DFT results

DFT-HSE06 gives MgMoO3 (Pnma, No. 62) an average altermagnetic splitting ⟨ΔE⟩ from HSE06 of 0.007 eV.

r2SCAN+rVV10 gives MgGe2Se5 (C2221, No. 20) a density ρ of 4.36 g cm⁻³, a signed distance to the hull of all other phases (positive above) of 19 meV/atom and a cohesion energy of 3.51 eV/atom.

DFT-r2SCAN predicts that ZnPdScF7 (Pmmm) has a density ρ of 4.09 g cm⁻³, a signed distance to the hull of all other phases (positive above) of 222 meV/atom and a cohesion energy of 4.26 eV/atom.

DFT-PBEsol gives Be2As2O7 (P-1, No. 2) a bulk elastic modulus of 181 GPa.

DFT-r2SCAN predicts that CoNi4Cu (Pmmm, No. 47) has a calculated VBM–CBM gap of 0.00 eV.

PET-MAD, harmonic, on a structure that the potential relaxed and DFT didn't gives InTa3N6 (C2/m, No. 12) a lowest Γ-point optical phonon frequency from a machine-learned potential (negative if imaginary) of 19 cm-1, a MLIP highest zone-center phonon frequency without the non-analytical correction of 912 cm-1, a lowest phonon frequency at cell-doubling wavevectors from a machine-learning potential (negative if imaginary) of 9 cm-1, a largest imaginary phonon frequency from a machine-learning potential (given as negative, 0 if none) of 0 cm-1, a MLIP maximum phonon frequency of 966 cm-1 and a first moment of the normalised phonon DOS from a machine-learned potential of 380 cm-1.

DFT-r2SCAN gives Sc2Pd3PtGa2 (P3m1, No. 156) an E_f of -0.94 eV/atom.

DFT-r2SCAN gives Sr2AlS3 (C2, No. 5) a magnetic moment of 0.00 μ_B/atom.

DFT-PBEsol predicts that a UTi(012) slab (Pmma, No. 51) has a surface energy of 2.43 J/m².

DFT-r2SCAN gives a HfTcSb(210) slab (F-43m, No. 216) (remark: perhaps lowered by a distortion) a surface energy of 1.19 J/m².

DFT-r2SCAN predicts that Co4Si3 (P21/m, No. 11) has a largest site-resolved magnetic moment of 1.15 Bohr magnetons, a μ_0M_s of 0.47 T, an absolute value of the spin polarization at EF of 37 % and a FM stabilisation energy against the most favourable competing order of 10 meV per magnetic atom.

DFT-r2SCAN gives Ca3CTe (P4/mbm, No. 127) a mean atomic volume of 25.2 Å^3/atom.